Calculations on MnSc3Mg2S8 (R-3m) (at 2 GPa) with r2SCAN yield a theoretical bandgap of 0.00 eV.
With PBEsol, we obtain for Ni5Mn4 (I4/mmm) (remark: not the ground state) an incompressibility of 196 GPa.
Calculations on CuInO (R-3m) with HSE06 (remark: doubtful: the average over energy may be far from the value at the Fermi level itself, and can even change the other way) yield a N(E) within ~0.4 eV of E_F of 0.076 states/eV per atom.
With r2SCAN, we obtain for FeRb2Br5 (I4mm) (remark: not the ground state) a ρ of 3.552 g/cc, an average nearest-neighbor distance ⟨d_NN⟩ of 2.748 angstrom, a lattice parameter a of 7.814 angstrom, a cell length c of 9.589 angstrom and a mean distance d_avg of the 5 nearest atoms from the Fe site of 2.474 angstrom.